First-principles data

At the r2SCAN+rVV10 level, triclinic C14H19IN2 (P-1) shows a number of electrons in occupied 2p states per C atom of 2.9, an occupied C 2p band center relative to the valence band maximum of -5.14 eV, a number of electrons in occupied 1s states per H atom of 0.7, an occupied H 1s band center relative to the valence band maximum of -5.68 eV, a number of electrons in occupied 2p states per N atom of 3.0 and an occupied N 2p band center relative to the valence band maximum of -6.49 eV.

At the r2SCAN+rVV10 level, monoclinic K3 Sb2 Se6 Y1 (C2/m) shows a number of electrons in occupied 3p states per K atom of 6.0, an occupied K 3p band center relative to the valence band maximum of -13.71 eV, a number of electrons in occupied 4d states per Y atom of 1.7, a number of electrons in occupied 5s states per Sb atom of 2.0, an occupied Sb 5s band center relative to the valence band maximum of -7.86 eV and a number of electrons in occupied 5p states per Sb atom of 2.3.

At the DFT (r2SCAN) level, YVS3 (Pnma) shows a number of electrons in occupied 4d states per Y atom of 1.8, a number of electrons in occupied 3d states per V atom of 3.6, an occupied V 3d band center relative to the valence band maximum of -2.03 eV, a number of electrons in occupied 3p states per S atom of 4.7 and an occupied S 3p band center relative to the valence band maximum of -3.11 eV.

According to DFT (r2SCAN), orthorhombic Ag11 La3 (Immm) has a number of electrons in occupied 5d states per La atom of 2.3, a La 5d-band center vs. E_F (occupied states) of -2.25 eV, a number of electrons in occupied 4f states per La atom of 0.1, a La 4f-band center vs. E_F (occupied states) of -2.10 eV, a number of electrons in occupied 4d states per Ag atom of 9.8 and an Ag 4d-band center vs. E_F (occupied states) of -5.00 eV.